Simulation summary

Task: estimate the HSE06 result for the complex formed by Al-site La and an O interstitial in corundum (Al<sub>2</sub>O<sub>3</sub>) (q = +2, S = 1, approximate C1 symmetry).
Answer: net spin on all the Al atoms -0.01 electrons, net spin on all the La atoms 0.02 electrons and net spin on all the O atoms 1.99 electrons

Task: estimate the PBEsol on HSE06 geometries result for the complex formed by Al-site Be and N-site S in AlN (Q = +1, S = 1/2, point group ~Cs).
Answer: net spin on all the Al atoms 0.03 electrons, net spin on all the Be atoms 0.01 electrons, net spin on all the N atoms 0.92 electrons and net spin on all the S atoms 0.04 electrons